Crystal, Space group, System, Method, Remark, Result
perfect crystal of hcp Ru, -, "pulled normal to (20-21) at 0 K with the lateral lattice held and no shear, in its smallest cell, which allows no slip", r2SCAN meta-GGA, -, "mean lateral stress σ_lat at the normal-stress peak, tension positive 22.2 GPa"
V_O with 2 added F near the m-HfO2(001)/a-SiO2 interface, -, 2.0 Å into the amorphous SiO2 from interface 1, HISS, one site in one model; a nearby site is lower; a lower state of another sort isn't counted; not checked against measurements, "total binding energy with respect to 2 isolated F atoms (positive = stable), with the charge state held at 0 12.28 eV; binding energy (positive if bound) relative to 2 free F atoms (Fermi level at the CBM of monoclinic HfO2) 12.28 eV"
aqueous cleavage of the Si-N bond of Si(OSi(OH)3)(OH)2-NHSiH3 (a cluster model of nitride with silica on it) by HF2⁻ with NH4⁺, -, "3 further explicit waters, etchant at 1 mol/L, its parts already together, associative path", LC-ωPBE-D3(BJ)/SMD//B3LYP-D4, this method missed its lab check, "free energy of the pre-reaction complex with respect to the isolated reactants at 25 °C 11.5 kJ/mol; Gibbs energy of activation Δ‡G for TS1 measured from the isolated reactants (formation of the Si-F bond, 25 °C) 44.1 kJ/mol; relative Gibbs energy of the intermediate adduct (25 °C, separated reactants taken as zero) -4.2 kJ/mol; Gibbs free energy change ΔG on going from the separated reactants to the second TS (Si–N scission) at 25 °C 2.5 kJ/mol; ΔG of the product complex vs. separated reactants (25 °C) -31.9 kJ/mol"
ζ-diniobium pentoxide, -, Nb-site Ca, DD-RSH-CAM, -, double acceptor level (-1/-2) above Ev 1.82 eV; double acceptor level (-1/-2) below Ec 3.00 eV
Tm-doped Pbcn HfO2 (6.25 cat.% Tm) with compensating O vacancies on 1.56% of O sites, -, "stress-free, one quasi-random Hf30Tm2O63 cell", r2SCAN meta-GGA, not checked against measurements, "min(apc, bpc, cpc) 4.936 angstrom; intermediate-length cell edge in the pseudocubic setting 5.234 angstrom; long-axis lattice parameter of the pseudocubic cell 5.721 angstrom"
"substitutional indium (In_Hf) near the interface in an amorphous HfO2-on-InGaZn4O7 stack, both layers amorphous", -, "1.1 Å into the amorphous HfO2 from interface 2, at a site bonded to 6 O", HISS, one site in one model; involves a charge at which the stack's own anions bond to each other; not converged with the cell's size; the same calculation in HSE06 missed its lab check, defect effective U parameter centered on charge state 0 -0.63 eV
"hydroxylated monoclinic ZrO2(-111), with 4.5 bridging OH per nm²", -, "surface Zr atom (bonded to 6 O, and to Cl of the adsorbate; 1.2 Å below the adsorbate-free surface's top heavy atom) beside intact adsorbed TaCl5, coverage 0.75 per nm²", r²SCAN ΔSCF on r²SCAN+rVV10 geometries, "its lab check passed, but had no case like this; a bond of the surface opens; less sure for a transition metal in a compound", "ΔEB(Zr 3d5/2) relative to the substrate line 0.50 eV; Zr 3d5/2 core-level shift excluding final-state screening, relative to the same line of the substrate 0.49 eV; Zr 3d5/2 final-state shift vs. the substrate line 0.01 eV"
2H-tungsten(IV) selenide, -, "complex formed by W-site Re and H in an interstitial position, 2H polytype, at the measured lattice, charge 0, C2v symmetry, atom: the defect's H, with 2 W as neighbours", r2SCAN meta-GGA, -, largest principal self-force constant with all other atoms frozen 7.39 eV/Å²; self-force constant along the middle principal axis with the rest of the lattice frozen 6.23 eV/Å²; on-site force constant along the softest direction (all other atoms fixed) 2.79 eV/Å²; EZP(H) − EZP(D) in the harmonic approximation 65 meV
reaction Si3H8* → SiH3SiH2* + SiH3* on Si-terminated tetragonal MoSi2(112) precovered with 14.5 F per nm², -, 1.24 nm² cell, rev-vdW-DF2, "this method missed its lab check on clean surfaces' barriers; the surface itself rearranges; the layer rearranges into a higher form than its reference, and a lower one may exist; an adsorbed state may be short-lived; the layer has a lower arrangement that the search missed; counts from the reactant's rearranged layer; may include a further rebuilding of the surface; no saddle, and the path may rise further", ΔE from the separately adsorbed products to the top of the proposed path 1.84 eV
free-standing (001) slab of polar orthorhombic (Pca21) Hf0.5Zr0.5O2 with 4 cation layers, -, "polar axis c, Hf and Zr in alternate planes, 1×2 cell, with 1 × (O²⁻ added on the positive face and O²⁻ taken off on the negative face) per 53 Å² cell", HSE06 on r²SCAN+rVV10 geometries, not checked against measurements; it may have no barrier to the lower form; only metastable, vacuum level difference between the polar faces (positive minus negative) -0.25 eV
non-crystalline In–Ga–Zn oxide with [In]:[Ga]:[Zn] = 3:2:1, -, "In atom (bonded to 6 O at 2.09 to 2.57 Å), defect-free, quenched sample 8", HSE06 on r²SCAN geometries, "such values missed their lab check, which had only other elements; a learned potential made the glass", ¹¹⁵In nuclear quadrupole coupling constant (C_Q) -207 MHz
"hydrogen interstitial defect in a-In-Ge-O, In/Ge = 5/1", -, mean over sites, HSE06 (relaxed in HSE06), "a learned potential made the glass; not checked against measurements; some of its traps are shallow in r2SCAN, and may ionise in a larger cell", "energy of a hydroxyl group with two neighbouring trapped electrons, referenced to the hydride (net charge -1) -0.70 eV"
decomposition of Al(CH3)3* to Al(CH3)2* + CH3* on the (110) face of CoAl terminated by both aluminum and cobalt and carrying 14.3 Al adatoms per square nanometer, -, 0.91 nm² cell, harmonic transition-state theory on r²SCAN+rVV10//rev-vdW-DF2, "the same calculation in rev-vdW-DF2 missed its lab check on clean surfaces' barriers; an adsorbed state may be short-lived; no saddle, as the path falls straight to the products; the slab's lower magnetic state isn't used; DFT didn't follow the whole path", "log10(k_rev/s⁻¹) at 300 °C, per site at unit coverages 9.9"
carborundum (SiC), P63mc, "interstitial Li at the core of the basal 30° Shockley partial dislocation with C core atoms, 4H polytype, Burgers vector 1/3⟨1-100⟩, line along ⟨11-20⟩, glide plane (0001), core structure: glide set, with its core atoms paired along the line, one defect per 12.3 Å of line", r2SCAN meta-GGA, -, "shortest bond length of Li at the dislocation core in the +1 charge state 2.15 angstrom; Löwdin Q(Li), core site, charge state +1 0.80 e; core-centre distance of the minimum-energy site, charge +1 0.7 angstrom; excess Voronoi cell volume in the defect-free core at its preferred segregation site (charge state +1) 1.5 %"
adsorbate-free cubic-phase TaN(100) with structural distortion, -, "Si atom (in C3H9Si; bonded to 3 C, and to N of the surface) of reacted SiMe3(OMe) (split into C3H9Si (on N) and CH3O (on Ta)), coverage 0.65 per nm²", RPBE ΔSCF on r²SCAN+rVV10 geometries, "its lab check passed, but had no case like this; the thin slab distorts; the surface is metastable, as it has a lower form; the slab is probably too thin, so it may be 0.4 eV off; other products may be lower", "Si 2p3/2 binding energy (referenced to the Fermi level, calibrated to one measured line) 101.34 eV"
an extra Ni atom in amorphous La2O3, -, "charge +2, Fermi level at mid-gap, mean over cells' lowest sites", PBEsol on r²SCAN geometries, not checked against measurements; a learned potential made the glass; the glass settled further in some cells; this method may prefer other sites, E_sol (ref. bulk Ni) 1.18 eV; solution energy with a gas-phase Ni atom as reference -4.28 eV
amorphous oxide of In and Zn in the atomic ratio 2:1, -, "O atom (bonded to 4 In; 2.99 Å from the defect) at an O vacancy holding two H (charge +2; as one H on metal and a hydroxyl; the missing O was bonded to 3 In and 1 Zn; nearest metals In at 2.1 Å, In at 2.1 Å, In at 2.6 Å, Zn at 2.9 Å and In at 3.2 Å)", HSE06 on r²SCAN geometries, such values missed their lab check; a learned potential made the glass, electric quadrupole coupling constant C_Q of the O-17 nucleus 1.83 MHz
elemental silicon-I, -, "Te-vacancy complex, in its lowest form at each charge", HSE06 hybrid DFT, the spin is unsure, "acceptor level (0/-1) above Ev 0.94 eV; dε(0/-1)/dP, referenced to the VBM -29 meV/GPa; d(EC − ET)/dp, 0/-1 level 12 meV/GPa"
charge-compensated Gd-doped tetragonal ZrO2 (P42/nmc) with Gd on 12.5% of cation sites and vacancies on 3.12% of O sites, -, "clamped to the polar phase's (111) plane at 0% biaxial strain, in its own lowest orientation, one quasi-random Zr28Gd4O62 cell", r²SCAN+rVV10, "this method missed its lab check; a more distorted form of the stress-free polar phase is lower; the tetragonal cell is distorted, and is tetragonal only on average", energy relative to the polar o-phase (Pca2_1) film -50.8 meV per formula unit
Mg substituting for Ni at the Σ9 (221)[1-10] symmetric tilt grain boundary in CsCl-type NiAl, -, one solute atom per 0.74 nm², DFT (PBEsol), not checked against measurements, "segregation energy at the most stable site, relative to a substitutional site in bulk NiAl (negative = favorable segregation) -0.62 eV"
CH3NH* → CH3* + NH* on Al/Ru-terminated RuAl(110), -, -, r²SCAN+rVV10//rev-vdW-DF2, not checked against measurements; the slab's lower magnetic state isn't used, reaction energy at infinite separation of the adsorbed species -0.74 eV
m-hafnium(IV) oxide, -, "complex formed by O-site F and Hf-site Sc, charge +1, spin 1/2, on the O site with 3 Hf at a mean 2.08 Å, about C1 symmetry, nucleus: O with 1 Sc at 2.16 Å and 2 Hf at 2.17 to 2.23 Å, with the most spin", HSE06 hybrid DFT, -, "¹⁷O Fermi contact term -43.7 MHz; axial component of the ¹⁷O hyperfine tensor, (A∥ − A_iso)/2 -121 MHz; CQ(¹⁷O) -14.7 MHz; electric field gradient asymmetry parameter 0.12; local spin population from Voronoi analysis 0.826 electrons; s contribution to the site's PAW-sphere spin magnetisation 0.011 electrons"
non-crystalline In–Ga–Zn oxide with [In]:[Ga]:[Zn] = 1:3:6, -, "O atom (bonded to 1 In, 1 Ga and 1 Zn at 1.84 to 2.12 Å) (the higher in coupling of 2 such), defect-free, quenched sample 5", r2SCAN meta-GGA, such values missed their lab check; a learned potential made the glass, electric quadrupole coupling constant C_Q of the O-17 nucleus 5.27 MHz; quadrupolar asymmetry parameter ηQ 0.12
β-gallium sesquioxide, C2/m, "Ga-site Be, on the 4i site with 4 O neighbours at a mean 1.85 Å", HSE06 hybrid DFT, a charge may not be stable; a further charge may be stable; not checked against measurements, most positive thermodynamically stable charge state 2 e